Formula & Symmetry & Case & Theory & Remark & Result \\
\hline
IrCd$_{4}$ & Im-3m & - & r2SCAN & - & volume 24.1 Å³ per atom \\
Ni$_{2}$CuSi(100) surface & I4/mmm & NSP calculation & r2SCAN & - & surface energy 1.91 J/m² \\
RaTe(10-10) surface & P6$_{3}$/mmc & - & r2SCAN+rVV10 & about 1.7 eV less on a face of like energy & semilocal electron affinity 3.02 eV; semilocal ionisation energy 5.32 eV \\
Rh6GeSiAs2 & Amm2 & - & PBEsol & - & bulk modulus 191 GPa \\
Au2CuAl & Fm-3m & (111) surface & PBEsol & - & work function 4.77 eV \\
MoO$_{3}$ & P6$_{3}$cm & - & r2SCAN & - & net moment 0.00 μB per atom \\
FeAl & P4/mmm & (110) surface & r2SCAN & - & surface energy 1.90 J/m² \\
NaY14Ga3S12 & Cm & (010) surface & r2SCAN & on the NaY4GaS4 side of (010), with the saddle 0.13 eV below the gas & barrier to splitting gaseous NH3 in r2SCAN 0.00 eV \\
Zr$_{6}$Os$_{4}$Hg$_{3}$ & I4/mmm & compare: mixture & LDA & - & volume in LDA 18.23 Å³ per atom; formation energy in LDA -0.420 eV per atom \\
Sr16Bi7PdPtSc7O48 & P-1 & (001) surface & r2SCAN & may be polar & surface energy 1.22 J/m² \\
Sc$_{2}$Si$_{3}$ & Cmcm & - & r2SCAN & - & volume 17.3 Å³ per atom \\
Cs$_{3}$AsSe$_{3}$ & P2$_{1}$3 & - & HSE06 & - & computed band gap 2.89 eV \\
Sc$_{3}$Ta$_{2}$S$_{10}$ & P-1 & - & r2SCAN+D4 & - & energy of formation -1.56 eV per atom \\
BaPb3Co5Mn3F24 & P1 & - & HSE06 & - & computed band gap 4.66 eV \\
ZrNbGa4 & Cmcm & - & r2SCAN & - & density 7.61 g/cm³; energy above competing phases 30 meV/atom; cohesive energy 4.39 eV/atom; states at Fermi level 0.27 per eV per atom \\
Rh$_{5}$AgIn$_{6}$(001) surface & Pmmm & - & the study of adsorption in HSE06+D4 (starting from r2SCAN+rVV10's structures) & - & adsorption energy of H by HSE06+D4 -0.58 eV \\